Crystal  Symmetry  Case  Functional  Remark  Electron affinity [eV]
MgSnO2(010) surface  No. 40  film 9.3 angstroms in thickness  HISS  -  2.1
InBiS  -  selenium-on-sulfur substitution in a sheet, substitution level 1/12  DFT-PBEsol  -  3.6
Ga2SnI6  No. 146  nanosheet, 2 monolayers  r²SCAN+D3(BJ)  -  3.6
KNaGe2As2  -  film, in (11-20) orientation,, ≈8 Å thick, Na → Ag substitution at the outermost Na sites  DFT (r2SCAN)  doubtful: the cells may differ in a second way, such as a distortion that only some of them made, so their differences needn't come from the stated change  2.7